Calculated properties

| Formula | Case | Theory | Remark | Result |
|---|---|---|---|---|
| bare Co(0001) slab | surface Co atom (bonded to 9 Co, and to N of the adsorbate; 0.2 Å above the adsorbate-free surface's top heavy atom) beside the adsorbed product of the step aniline → NHPh* + H* (aniline dissociates at a bond to H), coverage 1.19 × 10¹⁴ cm⁻² | RPBE ΔSCF on r2SCAN+rVV10 geometries | its lab check passed, but had no case like this; its calibration, in a metal, may not carry over; the product may have lower forms; about the mean of a spin-split line | Co 2p3/2 BE (vs. E_F, one-point calibration to experiment) 778.21 eV |
| hydrolytic cleavage of the silicon–nitrogen bond of the SiCN model compound Si(OH)3-N(CH3)2 by H3O⁺ in aqueous acid | 3 added explicit waters, c(etchant) = 1 mol/L, along the associative path | B3LYP-D4/C-PCM | this method missed its lab check; ωB97M-V's Si-N barriers are far below those from measured etch rates | Gibbs energy change at 25 °C on going from the structure at the foot of the ωB97M-V barrier to the one at its top 47.5 kJ/mol |
| otherwise H-terminated Si(001)-(2×1) with rebonded SB steps | reaction H2S(g) → SH* + H* (dissociative adsorption) at two neighbouring rebonded atoms at a step's foot (bare Si and bare Si), 4.73 nm² supercell | transition-state theory on r2SCAN+rVV10 | this method missed its lab check on barriers; a lower path may exist; the saddle may be that of another motion | lg(r/s⁻¹) per free surface site, gas → TS, 1 Torr, 1000 °C 4.7 |
| transition state in the aqueous cleavage of the Ge-H bond of GeH(GeH3)2-H (a cluster model of germanium) by HF | 3 further explicit waters, etchant at 1 mol/L, direct path with no adduct; at this point: Ge-F forms, Ge-H breaks and 4 H transfers | B3LYP-D4/C-PCM | - | length of the Ge–H bond to the leaving group 1.807 Å; imaginary frequency magnitude 1135 1/cm; length of the forming Ge–F bond 2.087 Å; angle θ between the incipient bond and the bond to the leaving group (LG) 174 degrees |